Computed values

crystal	symmetry	system	functional	remark	work function [eV]	expt.
PtCrSb2	-	(10-10) film, about 7 Å thick	DFT-LDA	-	4.81	-
rhombohedral Bi(101̄1)	R3̄m	film thickness 11.3 Å	GGA-PBEsol	doubtful	4.34	Bi (R-3m): work function = 4.4 eV (average of many determinations)
hexagonal TaSi₂(0001)	-	film thickness 11.0 Å	GGA-PBE	-	4.19	TaSi2 (P6222): work function = 4.71 eV (298 K)
rhombohedral AuBiAsBr	R3m	freestanding sheet, layer number N = 1	PBE+D3(BJ)	doubtful	5.19	-
Pd	-	(001)-oriented film, ~10 Å thick, outermost Pd replaced by Cu	GGA-PBE	-	4.49	-
orthorhombic Nb₂AsP(010)	Imm2	film thickness 6.8 Å	GGA-PBEsol	-	4.66	-
MnP-type NiSi(010)	-	film thickness 10.2 Å	PW91	-	4.83	NiSi (Pnma): work function = 4.7 eV
ZrTiP2Cl2	Pmm2	sheet, 1 layer	PBE+D3(BJ)	doubtful	5.54	-